First-principles data

crystal & space group & theory & remark & alloy formation enthalpy from the Cmmm parent compounds TiPt$_3$Ag$_2$ and TiPt$_3$Cu$_2$ [meV per atom] \\
\hline
TiPt3CuAg & Pm & rev-vdW-DF2 & doubtful: it includes the strain energy of another functional's geometry & 17.77 \\